Calculations on the gas-phase dissociation GeCl2(NMe3) → GeCl(NMe3) + Cl with r2SCAN-D4//ωB97X-D3(BJ) (remark: not checked against measurements) yield a dissociation energy at 0 K of 4.17 eV. With ωB97X-D3(BJ), we obtain for the gas-phase oxygen transfer Ir(acac)(CO)2 + N2O → IrO(acac)(CO)2 + N2 (acac: acetylacetonate) a relative entropy ΔS of the singlet TS in step 1 of 2 at 298 K and 1 bar (separated reactants as zero) of -119.0 J/(mol K) and a ZPE(TS) − ΣZPE(separated reactants) for step 1 of 2 on the singlet path of -8.6 kJ mol⁻¹.